Calculated properties

compound & symmetry & theory & mixing energy relative to PbSe and PbTe in the Fm-3m structure [meV atom⁻¹] \\
\hline
ordered PbTe0.25Se0.75 & Pm-3m, no. 221 & PBE & 26.19 \\